Si–N bond cleavage in SiF<sub>3</sub>-N(CH<sub>3</sub>)SiH<sub>3</sub> (a cluster model of SiCN) by F⁻ in aqueous solution, with 3 extra explicit water molecules and 1 M etchant, via an associative route by r²SCAN-D4/SMD//B3LYP-D4 (remark: this method missed its lab check; the change with temperature is unreliable; ωB97M-V's Si-N barriers are far below those from measured etch rates) => log10 k (Eyring, per bond, k in s⁻¹, 80 °C, 1 M etchant) 6.5
amorphous gallium zinc oxide with an atomic Ga:Zn ratio of 1:1, O atom (bonded to 3 Ga at 1.85 to 1.92 Å), defect-free, melt-quenched sample 6 by HSE06 on r²SCAN geometries (remark: such values missed their lab check; a learned potential made the glass) => nuclear quadrupole coupling constant C_Q of ¹⁷O 5.96 MHz
monoclinic HfO<sub>2</sub>(-111) hydroxylated to 2.3 terminal OH/nm² and 2.3 bridging OH/nm², reaction O-H* + SiH4 → O-SiH3* + H2 (first ligand exchange), 1.31 nm² supercell by r²SCAN+rVV10 => outward dipole of the supercell after the reaction and removal of any gaseous by-product, minus that of the pre-reaction surface -0.08 e Å
inward diffusive transport of oxygen at the stepped (10-15)-oriented Ru surface, O overlayer of areal density 14.8 nm⁻² (15 atoms per cell), most weakly held atom penetrating from its optimal site on the surface to its optimal site no more than 2.15 Å beneath it, remainder left adsorbed by rev-vdW-DF2 + harmonic transition-state theory (remark: not checked against measurements; the highest saddle may be that of a move along the surface) => decimal logarithm of the rate constant k in reciprocal seconds at 200 °C -11.9, decimal logarithm of the rate constant k in reciprocal seconds at 300 °C -7.5, decimal logarithm of the rate constant k in reciprocal seconds at 400 °C -4.4
a single Sb adatom on monolayer WSe2 by HSE06+D3(BJ)//r²SCAN+rVV10 (remark: not checked against measurements) => adatom adsorption energy, E<sub>ads</sub> = E(slab+atom) − E(slab) − E(atom) -0.493 eV
Ruddlesden-Popper-type Ba<sub>4</sub>Hf<sub>3</sub>O<sub>10</sub>, (001) film at +2% biaxial strain, space group Cmce, the ideal Ruddlesden-Popper cell's axes a ≤ b, single domain at 0 K and fixed strain by GGA-PBEsol (remark: not checked against measurements; functionals give different space groups) => cross-plane relative permittivity ε<sub>r</sub> from the D–E chord between ±1 MV/cm 23.3, field-induced polarization perpendicular to the film at 1 MV/cm 1.97 μC cm⁻², dielectric energy storage density under a field of 1 MV/cm perpendicular to the film 0.99 J/cm³
gaseous SiH3Et, name: ethylsilane by binary-encounter-Bethe (BEB) theory on G0W0 levels//ωB97X-D3(BJ) (remark: not checked against measurements) => electron energy at the ionization cross section maximum 67 eV
S_O near the interface of monolayer WS<sub>2</sub> capped with amorphous HfO<sub>2</sub>, distance to interface 1 = 1.3 Å, in a-HfO<sub>2</sub>, Hf coordination number 3 by r²SCAN+rVV10 (remark: one site in one model; a metastable level in HSE06; the same calculation in HSE06 missed its lab check) => (+1/0) charge transition level above the VBM of monolayer WS<sub>2</sub> 0.02 eV
GaN, Fe substitutional on Ga next to a Li substitutional on Ga, charge 0, spin 5/2, about C1 symmetry, nucleus: Ga with 4 N at 1.93 to 1.96 Å, 3.2 Å from the atom with the most spin by PBEsol on HSE06 geometries (remark: the ground state is unsure; may be spin-contaminated; not a gapped ground state in this method; the isotropic part lacks core polarization) => isotropic hyperfine parameter a(⁶⁹Ga) 17.0 MHz, ⁶⁹Ga anisotropic hyperfine parameter b (A∥ = a + 2b) 2.45 MHz
HfZrO<sub>4</sub> in Pc, Au substitutional on Hf, polar orthorhombic phase, Hf and Zr in alternate (001) planes, charge -2, spin 1/2, about C1 symmetry, nucleus: O with 1 Hf at 2.01 Å, 1 Zr at 2.10 Å and 1 Au at 2.16 Å, 2.16 Å from the atom with the most spin by HSE => smallest-magnitude principal value of the ¹⁷O hyperfine tensor -52.2 MHz, ¹⁷O A-tensor eigenvalue of intermediate magnitude -52.8 MHz, largest-magnitude principal value of the ¹⁷O hyperfine tensor -109 MHz, core-polarization contribution to the ¹⁷O isotropic hyperfine coupling constant 15.1 MHz
α-quartz GeO<sub>2</sub>, Si substitutional on Ge next to an Y substitutional on Ge, charge 0, spin 1/2, about C1 symmetry, nucleus: O with 1 Ge at 1.80 Å and 1 Y at 2.48 Å, with the most spin by PBEsol on HSE06 geometries (remark: a lower, rearranged state exists) => ¹⁷O hyperfine coupling (A<sub>xx</sub> + A<sub>yy</sub> + A<sub>zz</sub>)/3 -21.5 MHz, anisotropic part b of the ¹⁷O hyperfine interaction (A∥ = a<sub>iso</sub> + 2b) -103 MHz, nuclear quadrupole coupling constant of ¹⁷O -9.67 MHz, spin density integrated over the atom's Voronoi cell 0.716 electrons
reaction CN* → C* + N* on Ir(211) precovered with 3.7 CHC per nm², surface cell area 1.09 nm² by RPBE//rev-vdW-DF2 (remark: not checked against measurements; the search may have missed a lower arrangement of the layer) => reaction energy for separately adsorbed reactants and products 0.80 eV
AlN, S substitutional on N next to a Zr substitutional on Al, charge -1, spin 1/2, about C1 symmetry, nucleus: Al with 3 N at 1.85 to 1.87 Å and 1 S at 2.18 Å, 3.76 Å from the atom with the most spin by r²SCAN on HSE06 geometries (remark: the ground state is unsure; the isotropic part lacks core polarization) => ²⁷Al Fermi contact coupling A<sub>iso</sub> 34.6 MHz, axial part b of the aluminum-27 hyperfine interaction (A∥ = A<sub>iso</sub> + 2b) 2.47 MHz
the reaction HCOOH* → CHOH* + O* on Rh(111) precovered with 2.5 Me-amd per nm², 1.57 nm² cell, Me-amd: N,N'-dimethylacetamidinate by harmonic transition-state theory on optB88-vdW//rev-vdW-DF2 (remark: the same calculation in rev-vdW-DF2 missed its lab check on clean surfaces' barriers; the barrier may be too high, as the path starts above the reactants' lowest state; any barrier to entering the layer is left out) => base-10 logarithm of the reaction probability per incident gas molecule at 300 °C, if not blocked by the layer -5.4
hydroxylated α-Al2O3(0001), with 15.3 bridging OH per nm², Mo atom (in a molecule with no bond to the surface; bonded to 4 N) of intact adsorbed Mo(NtBu)2(NMe2)2, coverage 0.73 per nm² by PBEsol ΔSCF on r²SCAN+rVV10 geometries (remark: its lab check passed, but had no case like this; its calibration, in a metal, may not carry over; less sure for a transition metal in a compound) => E<sub>B</sub>(Mo 3d5/2) (adsorbate-free surface E<sub>vac</sub> = 0, calibrated to one experimental line) 234.21 eV
amorphous In-Ga-Zn oxide (In:Ga:Zn = 5:1:6), O atom (bonded to 2 In and 2 Zn; 3.31 Å from the defect) at an O vacancy holding two H (charge +2; as one H on metal and a hydroxyl; the missing O was bonded to 2 In and 1 Ga; nearest metals Ga at 1.8 Å, In at 2.3 Å, In at 2.4 Å, Zn at 3.4 Å and Zn at 3.7 Å) by HSE06 on r²SCAN geometries (remark: such values missed their lab check; a learned potential made the glass) => nuclear quadrupole coupling constant C_Q of ¹⁷O -3.29 MHz
otherwise clean GaSb(110) surface, reaction PHC(CH3)3* → PH* + H* + CH2C(CH3)2(g) (β-hydride elimination; the group's β H atom goes to a surface Sb atom that is three or more bonds from its site) at two bonded surface atoms (Ga-PHC(CH3)3 and Sb-H), 1.58 nm² surface cell by transition-state theory on HSE06-D3(BJ)//r²SCAN+rVV10 (remark: not checked against measurements; a lower path may exist; the products lie above the transition state) => log10 of the rate constant in s⁻¹ from the start of the path at 400 °C -6.4, log10 of the rate constant in s⁻¹ from the start of the path at 550 °C -2.6, log10 of the rate constant in s⁻¹ from the start of the path at 700 °C 0.1
substitutional Ga on an Hf site near the amorphous HfO<sub>2</sub>/amorphous InGaZn<sub>4</sub>O<sub>7</sub> interface, distance to interface 2 = 6.0 Å, in a-HfO<sub>2</sub>, O coordination number 6 by HSE (remark: one site in one model; a charge may be bound only by the small cell; this method missed its lab check) => 17O isotropic hyperfine interaction at the main spin-bearing atom, charge state 0 -51.8 MHz
reaction Si2H6* → 2 SiH3* on Ni-terminated δ-Ni2Si(100) (axes b < a < c) precovered with 13.4 Si per nm², surface cell area 1.05 nm² by r²SCAN+rVV10//rev-vdW-DF2 (remark: the same calculation in rev-vdW-DF2 missed its lab check on clean surfaces' barriers; the clean surface was searched harder than the layer; it binds differently on the clean surface) => ΔΔE_TS (covered − clean, each vs. gas phase) 3.32 eV
loss of one Cl atom from adsorbed SiClCH3 to the Si/Ti-terminated Ti5Si3(0001) surface, leaving SiCH3* and Cl* by r²SCAN+rVV10//rev-vdW-DF2 (remark: the same calculation in rev-vdW-DF2 missed its lab check; run without spin, with rev-vdW-DF2's change with spin added; the program warned about an electronic state; the barrier may be too low, as DFT didn't follow the whole path; the saddle is mainly another motion than the bond's breaking) => barrier height from the adsorbed reactant to the transition state 0.23 eV
trigonal SnS<sub>2</sub> in P-3m1, 1T, uniaxial stress, tensile along [2-1-10], other stress components fully relaxed by r²SCAN+rVV10 (remark: past the first instability in r2SCAN+rVV10) => energy relative to the unstrained structure at 17.5% tensile strain 162.3 meV atom⁻¹, energy relative to the unstrained structure at 20% tensile strain 198.2 meV atom⁻¹, energy relative to the unstrained structure at 22.5% tensile strain 235.0 meV atom⁻¹, energy relative to the unstrained structure at 25% tensile strain 272.2 meV atom⁻¹, energy relative to the unstrained structure at 27.5% tensile strain 309.4 meV atom⁻¹, energy relative to the unstrained structure at 30% tensile strain 346.2 meV atom⁻¹
rock-salt TaC, diffusion of the Cu<sub>Ta</sub>-V<sub>Ta</sub> complex, path: the lowest for long-range travel by r²SCAN (remark: a rival form or path lies close; not checked against measurements) => lowest principal value of the elastic dipole difference, saddle point minus orientation-averaged ground state (positive = expansive) 5.1 eV, middle eigenvalue of ΔP = P<sub>saddle</sub> − ⟨P<sub>ground</sub> state⟩, with ⟨ ⟩ the average over orientations (positive for lattice expansion) 12.8 eV, ΔP<sub>max</sub>, largest principal elastic dipole of the transition state after subtracting the orientation-averaged ground-state dipole (positive for dilatation of the crystal) 27.5 eV
bulk InF3 in R-3c, etch reaction InF3(s) + THF(g) → InF3(THF)(g) by RPBE//r²SCAN+rVV10 (remark: only r2SCAN+rVV10 has a lab check's verdict) => overall energy of reaction per atom etched 1.08 eV
c-BN, Be substitutional on B next to a Be substitutional on B, most stable geometry for each charge state by HSE (remark: the pair may not be bound; not checked against measurements) => ε(-1/-2) − E<sub>VBM</sub> at ΔV/V = -1.5% (hydrostatic) 1.356 eV, ε(-1/-2) − E<sub>VBM</sub> at ΔV/V = +1.5% (hydrostatic) 1.327 eV, (-1/-2) transition level above the valence band maximum under -2% biaxial (001) in-plane strain, for the lowest-energy orientation 1.393 eV, (-1/-2) transition level above the valence band maximum under +2% biaxial (001) in-plane strain, for the lowest-energy orientation 1.193 eV, (-1/-2) charge transition level above the VBM at -1% strain under uniaxial stress along [110], most favorable defect orientation 1.378 eV, (-1/-2) charge transition level above the VBM at +1% strain under uniaxial stress along [110], most favorable defect orientation 1.301 eV